Relaxed structures from a DFT study of interstitial O near the interface of amorphous HfO2 on amorphous InGaZn4O7

They can include metastable forms and reference structures, such as a clean host or a free molecule. Learned potentials proposed many of the starting structures, and made any amorphous part.

A periodic cell (Ga11Hf40In11O158Zn44), relaxed in HSE06:
264
Lattice="11 0 0 0 11 0 0 0 26.5684" pbc="T T T"
O 7.217 1.613 0.148
O 4.291 8.652 0.059
O 10.954 7.081 0.527
O 2.928 6.462 0.593
In 1.663 2.495 0.806
O 9.733 9.432 0.893
O 6.669 8.899 0.954
Zn 7.315 7.047 1.105
Zn 0.123 10.817 1.055
Zn 5.527 1.884 1.256
O 6.144 5.492 1.349
O 1.322 4.442 1.407
Zn 2.764 8.334 1.402
O 1.824 9.961 1.511
O 5.199 10.99 1.479
In 7.981 10.27 1.747
Zn 4.391 6.033 1.929
O 0.083 1.619 2.01
Zn 3.324 0.004 2.152
Zn 10.194 7.852 2.182
O 2.811 1.872 2.426
Zn 5.424 9.099 2.595
O 5.6 3.032 2.734
O 8.941 4.006 2.671
Zn 6.982 4.316 2.671
Ga 9.549 2.326 2.833
O 8.444 7.146 2.763
O 4.108 7.763 2.835
O 8.546 0.804 2.931
Zn 1.507 5.117 3.169
O 3.511 5.367 3.581
O 0.155 6.483 3.643
Zn 1.153 1.763 3.739
O 6.938 9.774 3.655
In 3.84 3.21 3.761
O 10.191 9.131 3.912
O 4.073 10.455 3.95
In 9.1 5.623 4.123
Zn 9.672 0.026 4.441
Zn 5.8 0.206 4.443
O 1.82 3.516 4.406
Zn 8.197 8.535 4.418
O 10.227 1.959 4.597
O 7.147 4.823 4.601
Ga 3.591 6.987 4.622
O 2.189 8.335 4.618
Ga 0.391 7.972 4.752
O 1.504 0.331 5.09
O 5.033 2.041 5.102
Ga 2.814 9.997 5.164
Zn 6.428 3.317 5.493
O 5.087 7.377 5.633
O 8.3 7.108 5.677
Zn 1.123 4.645 5.89
O 10.119 4.949 5.865
Zn 6.538 6.105 6.039
Zn 9.661 3.048 6.149
O 8.881 10.45 6.101
O 2.46 6.077 6.226
O 6.023 10.844 6.421
Ga 1.223 1.321 6.619
O 0.104 7.924 6.564
Zn 5.395 8.948 6.737
Zn 4.688 1.289 6.829
O 7.825 2.422 6.751
O 5.414 4.518 6.88
O 3.358 9.488 6.891
Ga 7.693 0.517 6.975
O 0.573 2.994 6.957
In 9.508 6.553 7.324
Zn 10.2 9.588 7.28
O 2.878 1.127 7.466
Zn 3.76 5.299 7.501
Zn 2.037 7.678 7.518
O 0.149 0.287 7.703
O 7.695 5.503 8.017
O 6.371 8.328 8.348
In 6.631 3.665 8.427
O 5.285 2.043 8.532
Ga 2.699 10.462 8.483
Zn 0.695 3.893 8.734
O 10.723 5.576 8.738
O 9.413 8.419 8.71
O 7.716 0.27 8.776
O 3.53 6.897 8.828
O 1.513 9.082 8.838
O 2.661 4.164 8.913
Zn 3.337 2.354 9.219
Ga 0.278 0.924 9.433
Zn 4.66 8.361 9.459
In 6.775 6.47 9.596
O 4.223 10.256 9.615
Zn 5.76 0.556 9.659
O 10.724 2.594 9.812
In 7.724 9.352 9.792
O 2.067 0.77 9.863
O 5.389 4.918 10.038
In 10.94 8.947 10.233
O 7.391 3.122 10.414
O 10.147 10.885 10.389
Zn 8.286 1.353 10.451
In 3.344 5.531 10.452
Ga 10.302 5.928 10.463
O 6.102 8.006 10.845
O 8.456 6.127 10.874
O 4.096 2.097 11.051
O 0.523 7.154 11.055
O 6.934 10.988 11.113
Zn 5.588 3.363 11.36
O 8.956 8.876 11.47
In 3.34 10.99 11.545
Zn 8.449 4.276 11.622
O 10.448 4.56 11.709
Zn 10.78 2.624 11.766
O 1.607 9.833 11.95
O 3.72 6.977 12.006
O 2.334 4.626 12.081
Zn 2.048 7.978 12.142
Zn 9.456 10.611 12.248
O 9.104 1.598 12.308
Zn 2.76 2.683 12.394
Zn 8.313 7.401 12.522
Ga 5.184 7.975 12.543
O 4.738 9.761 12.59
O 1.037 1.839 12.972
Zn 6.396 10.8 12.961
Zn 0.579 5.451 13.069
O 5.149 4.025 13.17
O 6.554 7.065 13.406
O 3.737 0.95 13.469
O 8.179 4.106 13.542
Zn 3.48 5.084 13.656
Zn 1.051 10.866 13.692
O 6.546 1.632 13.8
O 1.404 7.128 13.755
Ga 8.274 2.276 13.862
Zn 6.489 5.12 13.942
O 9.551 6.668 13.858
O 10.205 9.974 13.908
Zn 10.746 8.115 14.335
O 7.181 9.621 14.322
O 2.951 3.202 14.398
O 10.927 4.262 14.618
Zn 4.082 10.274 14.606
Hf 4.809 2.25 14.688
O 4.526 8.221 14.722
O 2.188 9.742 14.891
Hf 1.128 2.685 14.976
O 9.295 1.538 15.199
Hf 9.256 5.251 15.294
Hf 2.588 7.728 15.392
Hf 8.768 10.317 15.429
O 3.091 5.767 15.451
Hf 6.524 7.875 15.524
O 0.959 0.861 15.614
O 7.244 5.912 15.586
O 4.777 0.71 16.032
O 5.075 3.789 16.051
O 0.653 7.935 16.141
O 8.482 8.347 16.128
O 8.151 3.772 16.207
O 7.56 0.451 16.612
O 10.268 9.977 16.696
O 1.821 3.309 16.796
Hf 1.319 10.255 16.866
O 5.381 6.589 17.012
O 5.882 9.117 17.033
Hf 3.354 4.651 17.139
O 9.769 6.007 17.063
Hf 8.722 2.106 17.217
O 2.924 8.773 17.154
Hf 6.575 4.743 17.349
Hf 10.147 7.98 17.498
Hf 5.834 0.082 17.682
O 10.226 3.505 18.033
O 1.917 0.682 18.095
Hf 4.474 7.951 18.172
O 10.107 1.031 18.317
O 7.232 2.88 18.327
O 2.956 6.255 18.345
Hf 0.884 2.294 18.488
O 4.869 4.302 18.492
O 0.475 9.259 18.648
O 7.669 5.866 18.728
O 8.788 8.672 18.937
O 4.693 9.911 18.986
O 7.419 0.281 19.083
Hf 9.557 5.118 19.145
O 5.087 1.518 19.231
O 2.288 3.824 19.172
O 0.153 6.667 19.173
Hf 9.285 10.635 19.594
O 5.582 7.42 19.837
Hf 4.153 3.269 20.073
Hf 1.775 5.687 20.056
Hf 7.633 7.649 20.233
Hf 7.168 2.026 20.324
O 8.619 3.645 20.385
O 0.589 2.014 20.484
Hf 1.099 8.908 20.46
Hf 4.367 0.025 20.586
O 10.904 4.66 20.73
O 2.664 7.565 20.685
O 2.405 10.397 20.67
O 8.93 1.159 20.878
O 8.939 6.388 20.913
O 10.818 10.4 21.036
O 5.867 3.475 21.085
O 3.325 1.732 21.165
O 3.455 4.926 21.228
O 8.31 9.533 21.29
O 6.131 0.576 21.52
Hf 9.999 2.777 21.542
Hf 4.656 7.416 21.687
Hf 1.565 0.847 21.883
O 4.76 9.456 21.864
O 10.923 7.969 22.012
O 6.718 7.932 22.125
O 1.337 5.892 22.316
Hf 10.152 5.913 22.451
Hf 6.691 9.978 22.63
O 7.764 2.585 22.723
O 5.628 5.93 22.712
O 1.552 3.064 22.832
Hf 9.909 9.934 22.893
O 10.79 1.129 22.994
Hf 6.428 4.121 22.958
O 1.425 9.736 22.996
Hf 2.756 4.523 23.115
O 10.204 3.966 23.192
O 8.207 5.543 23.423
O 3.532 7.465 23.369
Hf 1.49 7.688 23.427
O 4.507 3.469 23.578
O 8.247 10.933 23.563
O 2.51 0.889 23.733
O 8.805 8.334 23.801
Hf 7.086 7.134 24.124
O 10.904 6.759 24.431
O 5.697 0.755 24.529
Hf 0.339 2.526 24.529
O 6.098 8.995 24.469
Hf 7.683 1.608 24.608
O 2.392 5.718 24.755
O 10.706 9.757 24.812
Hf 3.993 1.899 24.859
O 7.021 3.674 24.942
Zn 8.995 4.256 24.9
Hf 1.783 10.447 24.982
O 9.446 2.178 25.148
O 5.573 6.239 25.306
O 2.039 8.433 25.264
O 2.207 3.022 25.41
Hf 3.83 7.177 25.419
O 10.821 4.218 25.697
Hf 9.848 8.118 25.651
O 3.575 0.086 25.862
O 8.184 7.013 25.917
O 0.799 0.929 26.021
Hf 5.473 10.173 26.107
Zn 5.782 4.479 26.241
O 7.468 0.214 26.427
Hf 1.059 5.612 26.358
O 4.626 2.918 26.46

A periodic cell (Ga11Hf40In11O158Zn44), relaxed in HSE06:
264
Lattice="11 0 0 0 11 0 0 0 26.5684" pbc="T T T"
O 4.369 8.612 0.183
O 10.953 7.097 0.537
O 2.944 6.479 0.662
In 1.454 2.49 0.845
O 6.773 8.91 0.914
O 9.725 9.474 0.855
Zn 0.186 10.759 1.034
Zn 7.361 7.054 1.091
O 6.169 5.517 1.298
Zn 5.923 1.756 1.428
O 1.285 4.453 1.465
Zn 2.845 8.347 1.486
O 5.151 10.954 1.516
O 1.851 9.937 1.58
In 7.987 10.457 1.565
O 10.872 1.539 2.017
Zn 4.426 6.006 1.967
Zn 3.318 0.052 2.193
Zn 10.186 7.891 2.174
O 7.795 1.364 2.324
O 2.62 1.856 2.472
O 5.369 3.216 2.534
Zn 5.535 9.109 2.49
Ga 9.294 2.319 2.703
O 8.878 4.08 2.68
Zn 6.904 4.332 2.689
O 8.448 7.202 2.768
O 4.235 7.776 2.894
Zn 1.482 5.149 3.212
O 3.461 5.396 3.614
O 7.046 9.905 3.566
Zn 0.977 1.83 3.716
In 3.738 3.19 3.726
O 0.121 6.481 3.659
O 10.254 9.144 3.914
O 3.992 10.565 4.034
In 9.046 5.661 4.112
Zn 5.799 0.197 4.385
O 1.731 3.51 4.437
Zn 8.217 8.619 4.395
O 9.956 1.86 4.472
O 7.082 4.862 4.606
Ga 3.625 7.024 4.608
O 2.189 8.327 4.6
Zn 10.128 10.925 4.708
Ga 0.4 7.929 4.771
O 5.033 2.064 5.02
O 1.274 0.284 5.098
Ga 2.732 10.011 5.176
Zn 6.375 3.352 5.495
O 8.282 7.16 5.659
O 5.048 7.37 5.717
Zn 1.05 4.664 5.912
O 10.046 4.937 5.852
Zn 9.574 3.034 6.07
Zn 6.527 6.128 6.076
O 8.912 10.42 6.122
O 2.381 6.068 6.275
O 6.019 10.842 6.38
Ga 1.193 1.329 6.648
O 0.079 7.914 6.574
O 7.775 2.414 6.735
Zn 4.679 1.302 6.756
Zn 5.362 8.975 6.755
Ga 7.691 0.504 6.945
O 0.464 2.97 6.922
O 5.365 4.501 6.89
O 3.296 9.489 6.89
In 9.464 6.55 7.315
O 2.862 1.119 7.4
Zn 10.188 9.553 7.361
Zn 3.714 5.292 7.492
Zn 1.994 7.647 7.551
O 0.14 0.269 7.723
O 7.634 5.523 7.99
In 6.585 3.658 8.423
O 6.345 8.342 8.365
O 5.247 2.019 8.493
Ga 2.664 10.449 8.472
Zn 0.643 3.878 8.715
O 10.676 5.562 8.731
O 9.393 8.382 8.746
O 7.702 0.259 8.753
O 1.474 9.069 8.849
O 2.611 4.142 8.897
O 3.499 6.887 8.854
Zn 3.328 2.35 9.203
Ga 0.256 0.913 9.45
Zn 4.633 8.351 9.472
Zn 5.743 0.53 9.608
In 6.741 6.46 9.609
O 4.195 10.246 9.598
O 2.056 0.768 9.83
O 10.697 2.582 9.813
In 7.706 9.341 9.799
O 5.353 4.9 10.026
In 10.934 8.931 10.281
Zn 8.252 1.355 10.432
O 7.366 3.125 10.399
In 3.305 5.507 10.449
O 10.127 10.863 10.388
Ga 10.272 5.92 10.46
O 8.426 6.12 10.877
O 6.061 7.984 10.861
O 4.073 2.092 11.037
O 0.509 7.125 11.075
O 6.903 10.98 11.088
Zn 5.566 3.353 11.357
O 8.927 8.864 11.485
In 3.331 10.983 11.53
Zn 8.417 4.272 11.633
O 10.416 4.558 11.713
Zn 10.76 2.63 11.77
O 1.598 9.815 11.936
O 2.297 4.608 12.07
O 3.702 6.921 12.057
Zn 2.047 7.963 12.169
Zn 9.421 10.617 12.235
O 9.076 1.6 12.286
Zn 2.742 2.676 12.395
Zn 8.293 7.388 12.548
Ga 5.159 7.951 12.568
O 4.708 9.74 12.583
Zn 6.367 10.785 12.937
O 1.016 1.844 12.971
Zn 0.538 5.465 13.076
O 5.137 4.018 13.158
O 3.714 0.943 13.448
O 6.531 7.033 13.424
O 8.17 4.106 13.555
Zn 3.475 5.115 13.612
Zn 1.044 10.869 13.691
O 6.535 1.62 13.774
O 1.384 7.133 13.78
Ga 8.261 2.278 13.851
O 9.545 6.667 13.887
O 10.196 9.978 13.876
Zn 6.48 5.088 13.978
Zn 10.74 8.13 14.339
O 7.16 9.595 14.283
O 2.945 3.205 14.401
O 10.918 4.278 14.641
Zn 4.065 10.267 14.605
Hf 4.799 2.238 14.667
O 4.503 8.212 14.725
O 2.175 9.732 14.9
Hf 1.125 2.699 14.981
O 9.292 1.533 15.174
Hf 9.272 5.273 15.36
O 3.095 5.767 15.422
Hf 2.567 7.726 15.431
Hf 8.732 10.332 15.37
Hf 6.491 7.852 15.529
O 0.968 0.864 15.59
O 7.258 5.904 15.613
O 4.763 0.697 16.011
O 5.094 3.779 16.013
O 8.461 8.357 16.114
O 8.187 3.772 16.226
O 0.634 7.954 16.168
O 7.529 0.465 16.544
O 10.241 10.009 16.617
O 1.81 3.323 16.807
Hf 1.297 10.293 16.87
O 5.368 6.574 17.014
O 5.857 9.105 17.007
Hf 3.37 4.632 17.092
O 9.812 6.045 17.143
Hf 8.721 2.075 17.209
O 2.89 8.78 17.199
Hf 6.579 4.711 17.362
Hf 10.079 8.056 17.464
Hf 5.84 0.068 17.66
O 10.23 3.519 18.049
O 1.913 0.723 18.077
Hf 4.455 7.924 18.197
O 10.13 1.045 18.295
O 7.223 2.844 18.307
O 2.962 6.219 18.288
Hf 0.88 2.324 18.527
O 4.857 4.244 18.469
O 7.658 5.78 18.727
O 0.293 9.421 18.659
O 8.736 8.675 18.923
O 7.483 0.27 19.006
O 4.729 9.877 18.968
O 5.077 1.48 19.2
O 2.29 3.803 19.222
Hf 9.516 5.088 19.189
O 0.325 6.896 19.364
Hf 9.362 10.61 19.564
O 5.645 7.439 19.836
Hf 4.161 3.227 20.068
Hf 1.857 5.691 20.07
Hf 7.185 1.965 20.29
Hf 7.657 7.72 20.316
O 8.622 3.624 20.361
Hf 1.049 8.758 20.371
O 0.586 2.009 20.532
O 2.379 10.307 20.525
Hf 4.338 10.97 20.545
O 2.785 7.599 20.556
O 10.914 4.679 20.743
O 8.963 1.107 20.846
O 8.983 6.414 20.893
O 5.883 3.4 21.064
O 3.591 5.028 21.136
O 10.867 10.347 21.071
O 3.299 1.661 21.151
O 8.345 9.524 21.303
O 6.143 0.515 21.421
Hf 9.944 2.726 21.61
Hf 4.679 7.438 21.658
Hf 1.556 0.695 21.794
O 4.689 9.471 21.914
O 10.914 8.009 22.086
O 6.695 8.006 22.169
O 1.415 5.999 22.276
Hf 10.243 5.887 22.415
O 7.886 2.554 22.642
O 5.688 5.904 22.65
Hf 6.586 10.078 22.745
Hf 6.583 4.102 22.88
Hf 9.827 9.911 22.865
O 10.865 1.197 22.962
O 1.836 3.412 23.008
O 1.685 9.739 22.974
Hf 3.096 4.826 23.125
O 10.29 3.941 23.236
O 3.522 7.234 23.332
O 8.281 5.558 23.351
Hf 1.491 7.739 23.47
O 4.658 3.504 23.599
O 8.255 10.96 23.571
O 2.359 1.059 23.742
O 8.757 8.362 23.85
Hf 7.085 7.083 24.097
O 5.757 0.612 24.202
Hf 0.699 2.545 24.422
O 10.939 6.721 24.468
O 5.974 8.872 24.501
O 10.824 9.626 24.694
Hf 7.642 1.56 24.757
Hf 4.094 1.909 24.815
O 7.167 3.676 24.826
Zn 9.141 4.248 24.949
O 2.471 5.692 24.882
Hf 1.86 10.461 24.948
O 9.653 1.868 25.035
O 5.574 6.148 25.261
O 2.176 8.45 25.26
Hf 3.89 7.193 25.478
O 2.492 2.891 25.646
Hf 9.838 8.093 25.638
O 3.685 0.027 25.691
O 0.06 4.065 25.696
O 8.217 6.91 25.887
O 0.88 0.872 26.051
Hf 5.535 10.148 26.081
O 8.972 2.481 26.173
Zn 5.947 4.412 26.216
O 7.273 0.262 26.294
O 5.307 2.527 26.276
Hf 1.109 5.627 26.411

A periodic cell (Ga11Hf40In11O158Zn44, charge -1, net moment 1 μB), relaxed in HSE06:
264
Lattice="11 0 0 0 11 0 0 0 26.5684" pbc="T T T"
O 4.595 8.673 0.149
O 3.089 6.591 0.536
O 0.031 7.081 0.557
O 9.536 9.277 0.747
O 6.668 8.883 0.801
In 1.45 2.605 0.885
Zn 7.339 7.006 1.08
O 1.889 9.972 1.12
Zn 0.019 10.667 1.082
O 6.105 5.534 1.252
O 5.145 0.008 1.437
O 1.741 4.614 1.41
Zn 2.893 8.38 1.356
Zn 5.741 1.897 1.476
In 8.012 10.666 1.653
Zn 4.304 5.828 1.945
Zn 3.269 0.087 2.065
O 10.889 2.693 2.156
Zn 10.109 7.857 2.177
O 9.828 0.33 2.448
O 7.478 1.617 2.379
O 5.054 3.443 2.443
O 2.523 1.799 2.518
Zn 5.464 9.222 2.481
O 8.638 4.131 2.736
Zn 6.734 4.328 2.717
Ga 9.181 2.345 2.76
O 8.35 7.202 2.758
O 4.226 7.808 2.759
Zn 1.376 5.094 3.207
O 7.022 9.935 3.487
Zn 0.782 1.974 3.727
O 3.369 5.487 3.681
O 0.04 6.376 3.712
In 3.592 3.2 3.783
O 10.228 8.972 3.928
O 3.975 10.501 3.902
In 8.911 5.648 4.13
Zn 5.763 0.266 4.314
Ga 3.665 7.164 4.443
Zn 8.187 8.614 4.357
Zn 9.972 10.919 4.394
O 1.679 3.548 4.533
O 9.838 1.939 4.564
O 6.897 4.913 4.636
O 2.157 8.334 4.599
Ga 0.383 7.829 4.801
O 1.256 0.328 5.035
O 4.959 2.074 4.988
Ga 2.688 10.066 5.106
Zn 6.267 3.384 5.527
O 8.167 7.183 5.67
O 4.972 7.446 5.679
O 9.897 4.95 5.905
Zn 0.886 4.654 5.966
O 8.873 10.473 6.003
Zn 9.464 3.046 6.109
Zn 6.407 6.173 6.083
O 5.991 10.88 6.305
O 2.136 5.989 6.521
Ga 1.108 1.33 6.593
O 10.99 7.897 6.59
Zn 4.597 1.274 6.733
Zn 5.306 9.035 6.734
O 7.66 2.445 6.772
O 3.333 9.681 6.82
Ga 7.658 0.523 6.884
O 5.278 4.529 6.942
O 0.344 2.941 6.975
Zn 10.094 9.574 7.231
In 9.37 6.554 7.316
O 2.779 1.217 7.402
Zn 3.603 5.252 7.515
O 0.159 0.198 7.713
Zn 1.781 7.485 7.705
O 7.575 5.519 8.032
O 6.284 8.357 8.346
In 6.532 3.645 8.428
Ga 2.617 10.465 8.42
O 5.192 2.006 8.477
O 7.681 0.249 8.7
Zn 0.589 3.885 8.727
O 10.637 5.594 8.746
O 9.339 8.419 8.701
O 3.474 6.858 8.922
O 1.502 9.024 8.863
O 2.546 4.119 8.985
Zn 3.276 2.328 9.19
Ga 0.229 0.907 9.414
Zn 4.579 8.354 9.447
Zn 5.727 0.518 9.557
In 6.683 6.444 9.635
O 4.163 10.254 9.569
O 2.018 0.739 9.825
O 10.637 2.559 9.816
In 7.659 9.338 9.762
O 5.333 4.867 10.08
In 10.879 8.922 10.202
Zn 8.257 1.335 10.399
O 7.348 3.095 10.403
O 10.109 10.857 10.374
In 3.297 5.476 10.488
Ga 10.239 5.919 10.48
O 8.392 6.104 10.898
O 6.017 7.981 10.853
O 4.042 2.074 11.04
O 0.46 7.153 11.078
O 6.882 10.981 11.051
Zn 5.556 3.305 11.369
O 8.885 8.859 11.457
In 3.332 10.974 11.507
Zn 8.402 4.244 11.625
O 10.407 4.544 11.714
Zn 10.75 2.607 11.766
O 1.615 9.821 11.96
O 2.279 4.594 12.115
O 3.683 6.894 12.112
Zn 2.019 7.96 12.154
Zn 9.42 10.59 12.22
O 9.068 1.573 12.287
Zn 2.738 2.66 12.408
Zn 8.284 7.386 12.542
Ga 5.144 7.941 12.569
O 4.709 9.733 12.583
Zn 6.376 10.773 12.911
O 1.009 1.841 12.981
Zn 0.558 5.433 13.073
O 5.142 3.996 13.175
O 6.523 7.025 13.424
O 3.728 0.938 13.456
O 8.177 4.087 13.559
Zn 3.487 5.113 13.626
Zn 1.053 10.855 13.682
O 6.542 1.601 13.773
O 1.381 7.118 13.779
Ga 8.269 2.257 13.852
O 9.533 6.663 13.884
O 10.198 9.965 13.868
Zn 6.489 5.077 13.974
Zn 10.741 8.116 14.327
O 7.171 9.592 14.273
O 2.956 3.192 14.42
O 10.931 4.27 14.644
Zn 4.072 10.261 14.595
Hf 4.811 2.228 14.672
O 4.512 8.209 14.736
O 2.186 9.724 14.905
Hf 1.133 2.688 14.986
O 9.307 1.53 15.182
Hf 9.28 5.26 15.349
O 3.113 5.755 15.442
Hf 2.574 7.711 15.422
Hf 8.742 10.327 15.366
Hf 6.503 7.845 15.525
O 0.978 0.853 15.593
O 7.269 5.892 15.609
O 4.776 0.693 16.024
O 5.119 3.765 16.037
O 8.47 8.351 16.109
O 8.209 3.765 16.247
O 0.645 7.948 16.158
O 7.539 0.467 16.539
O 10.252 9.998 16.61
O 1.828 3.303 16.813
Hf 1.31 10.277 16.86
O 5.406 6.576 17.019
O 5.873 9.108 17.003
Hf 3.399 4.602 17.105
O 9.829 6.033 17.128
Hf 8.741 2.062 17.228
O 2.897 8.759 17.197
Hf 6.61 4.718 17.379
Hf 10.094 8.043 17.454
Hf 5.856 0.069 17.663
O 1.95 0.692 18.077
O 10.265 3.505 18.066
Hf 4.476 7.927 18.189
O 10.171 1.03 18.291
O 7.262 2.865 18.337
O 2.993 6.201 18.282
Hf 0.92 2.295 18.528
O 4.9 4.252 18.494
O 0.319 9.404 18.648
O 7.706 5.806 18.751
O 8.759 8.673 18.907
O 7.523 0.295 18.996
O 4.736 9.881 18.962
O 5.095 1.48 19.208
O 2.346 3.78 19.209
Hf 9.576 5.086 19.195
O 0.347 6.869 19.333
Hf 9.387 10.601 19.579
O 5.685 7.436 19.802
Hf 4.208 3.212 20.088
Hf 1.894 5.679 20.05
Hf 7.237 1.981 20.311
Hf 7.704 7.675 20.284
O 8.676 3.636 20.387
Hf 1.096 8.758 20.353
O 0.663 1.986 20.535
O 2.826 7.584 20.528
O 2.421 10.295 20.593
Hf 4.376 10.962 20.562
O 10.987 4.666 20.722
O 9.014 1.128 20.832
O 9.047 6.407 20.913
O 5.922 3.394 21.103
O 3.614 5.002 21.143
O 10.91 10.337 21.059
O 3.363 1.647 21.228
O 8.4 9.512 21.285
O 6.198 0.505 21.411
Hf 10.043 2.729 21.582
Hf 4.737 7.393 21.627
Hf 1.597 0.687 21.88
O 4.764 9.443 21.88
O 0.001 7.997 22.061
O 6.754 7.982 22.132
O 1.467 5.984 22.27
Hf 10.299 5.89 22.444
O 5.779 5.879 22.579
O 7.895 2.527 22.658
Hf 6.662 10.037 22.693
O 10.854 1.181 22.943
Hf 9.957 9.848 22.878
O 1.82 3.307 23.023
Hf 6.597 4.077 22.951
Hf 3.034 4.739 23.106
O 1.611 9.767 23.055
O 10.36 3.953 23.199
O 3.601 7.298 23.299
O 8.318 5.489 23.385
Hf 1.576 7.747 23.478
O 4.674 3.509 23.614
O 8.344 10.887 23.552
O 8.861 8.276 23.794
O 2.277 1.013 23.865
Hf 7.166 7.068 24.056
O 5.81 0.602 24.205
O 0.037 6.713 24.443
Hf 0.591 2.48 24.512
O 6.054 8.881 24.467
Hf 7.814 1.522 24.636
Hf 4.037 1.934 24.816
O 2.577 5.721 24.826
O 10.833 9.614 24.78
O 7.238 3.59 24.938
Zn 9.207 4.171 24.912
O 9.584 2.144 25.098
O 5.654 6.098 25.168
Hf 1.833 10.452 25.155
O 2.3 8.447 25.262
Hf 4.041 7.221 25.388
O 2.434 2.891 25.636
O 3.729 0.051 25.687
Hf 9.855 8.043 25.672
O 0.078 4.138 25.758
O 8.21 6.899 25.88
Hf 5.634 10.308 25.977
O 0.762 0.907 26.154
Zn 5.953 4.388 26.23
O 7.393 0.354 26.305
O 5.165 2.572 26.299
Hf 1.227 5.667 26.383
